CaSiTeO6 (space group P312) by HSE → computed E_g 5.42 eV
trigonal TiPtSSe₃ (space group P3m1), cell parameters taken from ZrPtSSe₃ by HSE06+D3(BJ) → computed E_g 0.51 eV
ThOsH6 (space group R-3m) by AK13 → computed E_g 2.35 eV
trigonal Cs₃NaMoWO₈ (space group P3m1) by HSE → computed E_g 6.36 eV
Ga5Sb3Te3 (space group Pmm2) by sX-LDA → computed E_g 0.36 eV
orthorhombic copper tin sulfide (Cu₂SnS₃) (space group Imm2), 3 GPa by r²SCAN+SOC → computed E_g 0.00 eV
tetragonal BaMgPF (space group P4/nmm) by HSE → computed E_g 2.49 eV
trigonal lutetium yttrium oxide (Lu₅YO₉) (space group P31m), cell parameters taken from La₅YO₉ by HSE → computed E_g 4.44 eV